Calculated properties

At the DFT-r2SCAN level, FeNd₃O₆ (No. 36) shows a lowest zone-center optical phonon frequency of 73 cm⁻¹.

According to G0W0 with spin-orbit coupling, Ca$_{2}$CdSe$_{3}$ (Cc) has a computed band-gap energy of 3.75 eV.

At the DFT-r2SCAN level, Cu$_{2}$Se$_{2}$SiTe$_{2}$Zn (P1) shows a bulk modulus B$_{0}$ of 63 GPa.

According to r2SCANh, AgCuGaInTe$_{4}$ (I-4) has a computed minimum direct band gap of 1.11 eV, a computed electronic band gap E$_{g}$ with SOC included of 0.92 eV, a density of 5.92 g/cm^3 and a formation energy ΔE$_{cp}$ relative to the most competing phases of 6 meV/atom.